| Crystal | System | Functional | Remark | Eb (positive = bound) vs. 2 isolated interstitial H atoms 4.9 Å into a-In₂O₃, EF at midgap of a-In₂O₃ [eV] | BE (positive if bound) vs. 2 separate interstitial H 4.9 Å into a-In₂O₃, EF set at the a-In₂O₃ CBM [eV] |
|---|---|---|---|---|---|
| an In vacancy with added 2 H near the interface of amorphous HfO2 on amorphous In2O3 | 0.8 Å into the amorphous In2O3 from interface 1 | DFT-r2SCAN | one site in one model; not checked against measurements | 0.30 | 0.42 |